Crystal  Symmetry  Theory  Result
B7 Fe1 Ti4  Pmm2, no. 25  r2SCAN  theoretical band gap 0.00 eV
UOs  P63/mmc  r2SCAN  volume 19.3 Å³/atom